Compound; Space group; Case; Functional; Remark; Theoretical band gap Eg [eV]; measured
Ba3Al2Ge4 (010); C2/m, no. 12; 8.7 Å thick film; DFT-HSE06; doubtful; 0.2; -
Gd2S3-type Y2O3; Pnma; -; DFT-PBEsol; -; 2.7; Y2O3 (Ia-3): band gap 5.6 eV (approximate value)
Sr6Pt2Au (11-20); P-31m, no. 162; 14.8 Å thick film; DFT-HSE06; -; 0.0; -
cobalt (Co); Fm-3m, no. 225; -; OFR2; -; 0.0; band gap 0 eV (A1, metallic, no gap)